First-principles data

Compound; Symmetry; Case; Functional; Semi-local DFT ionization potential (IP) [eV]; Electron affinity χ from a semilocal functional [eV]
Ga4SnSb2Te; I-42m, No. 121; (100) slab; r2SCAN+rVV10; 4.24; 3.59